First-principles data

Compound  Space group  Case  Functional  Remark  Result
Ni5Al3  Cmmm  interstitial Al, with the a axis shorter than b  RPBE  the same calculation in r2SCAN missed its lab check on diffusion in compounds; its lowest form is Al on Ni's site plus Ni interstitial; a lower path may exist  migration barrier along the a axis 0.89 eV; activation energy for diffusion along a (formation + migration), stoichiometric crystal at 300 °C 4.49 eV; migration barrier along the a axis relative to the lowest metastable state on the path 0.45 eV; transition-state energy for migration along the a axis, referenced to the unreconstructed defect 0.43 eV; migration energy along the b axis 1.34 eV; total diffusion barrier along the b axis including defect formation, at stoichiometry and 300 °C 4.94 eV
cubic cobalt disilicide  Fm-3m  interstitial Pt (Pt_i) diffusion  DFT-r2SCAN  not checked against measurements  migration barrier in all three dimensions 3.17 eV; formation energy of the highest transition state for Pt migration, referenced to bulk Pt 2.59 eV